adsorbed H atom on CO-precovered Ir(111), CO precoverage 5.6 × 10¹⁴ cm⁻², 1.61 nm² of surface per periodic cell by rev-vdW-DF2 (remark: this method missed its lab check on clean surfaces; the clean surface's cell may differ in width) → change in adsorption energy from the clean surface (positive if weaker) 0.06 eV
Ni(CO)4 adsorbed on Al/Ni-terminated NiAl(110) precovered with 2.1 C2H5 per nm², 0.94 nm² cell by optB88-vdW//rev-vdW-DF2 (remark: the same calculation in rev-vdW-DF2 missed its lab check on clean surfaces; an adsorbed state may be short-lived; it binds differently on the clean surface) → change in adsorption energy from the clean surface (positive if weaker) -0.98 eV
Mo(cyclo[CCHCHCHCHCH])(C6H6) adsorbed on Mo(110) precovered with 11.4 O per nm², 1.75 nm² of surface per periodic cell by r2SCAN+rVV10//rev-vdW-DF2 (remark: the same calculation in rev-vdW-DF2 missed its lab check on clean surfaces; the layer rearranges into a higher form than its reference, and a lower one may exist; the layer has a lower arrangement that the search missed; it binds differently on the clean surface) → change in adsorption energy from the clean surface (positive if weaker) 2.09 eV
RuO4 adsorbed on O-precovered Ru(10-15) with 8.9 O atoms per nm², 1.35 nm² of surface per periodic cell by r2SCAN+rVV10//rev-vdW-DF2 (remark: the same calculation in rev-vdW-DF2 missed its lab check on clean surfaces; the layer rearranges into a higher form than its reference, and a lower one may exist; it may split as it lands; the search may have missed a lower arrangement of the layer) → change in adsorption energy from the clean surface (positive if weaker) 2.90 eV
O2 adsorbed on O-precovered Rh(111) with 6.0 O atoms per nm², 1.01 nm² of surface per periodic cell by optB88-vdW//rev-vdW-DF2 (remark: the same calculation in rev-vdW-DF2 missed its lab check on clean surfaces; an adsorbed state may be short-lived) → change in adsorption energy from the clean surface (positive if weaker) 0.37 eV